Computed values

At the r2SCAN meta-GGA level, the (001) surface of Ti2GeSi3 [Pmma] (remark: on (001), next to Ge and Ti) shows a r²SCAN co-adsorption energy of adjacent H$_2$O fragments of -0.07 eV.

At the r2SCAN meta-GGA level, a (121)-oriented surface of tetragonal Mn$_2$Ga$_3$ [P4/m] (remark: on (121), O next to Ga and Mn, H to Mn) shows a r²SCAN co-adsorption energy of adjacent H$_2$O fragments of -0.61 eV.

According to r2SCAN meta-GGA, a (10$\bar{1}$)-oriented surface of monoclinic NiAlO$_2$ [C2/m] (remark: on (10−1), O next to Al, H to O) has a r²SCAN co-adsorption energy of adjacent H$_2$O fragments of -0.67 eV.

At the r2SCAN meta-GGA level, a (100)-oriented surface of triclinic Na$_2$PdPtCuAg [P$\bar{1}$] (remark: on (100), O next to Ag and Na, H to Ag and Pt) shows a r²SCAN co-adsorption energy of adjacent H$_2$O fragments of -0.61 eV.

At the r2SCAN meta-GGA level, a (001)-oriented surface of monoclinic Ta$_4$Zn [P2$_1$/m] (remark: on (001), next to Zn) shows a r²SCAN co-adsorption energy of adjacent H$_2$O fragments of -0.74 eV.

According to r2SCAN meta-GGA, a (001)-oriented surface of monoclinic NdBi$_{15}$SbOSe$_{10}$ [Pm] (remark: on the Se side of (001), O next to Nd, H to O) has a r²SCAN co-adsorption energy of adjacent H$_2$O fragments of -0.81 eV.

According to r2SCAN meta-GGA, a (110)-oriented surface of cubic Ni$_5$Zn$_6$Ga$_2$ [I$\bar{4}$3m] (remark: on (110), O next to Zn, H to Ni and Zn) has a r²SCAN co-adsorption energy of adjacent H$_2$O fragments of -0.85 eV.

At the r2SCAN meta-GGA level, the (11-20) surface of LaY2In3O9 [P63cm] (remark: on (11−20), O next to In, H to O) shows a r²SCAN co-adsorption energy of adjacent H$_2$O fragments of -1.67 eV.

According to r2SCAN meta-GGA, the (001) surface of Pb2MgZn7Sn2O8 [P1] (remark: on the MgO side of (001), O next to Mg, H to O) has a r²SCAN co-adsorption energy of adjacent H$_2$O fragments of -0.92 eV.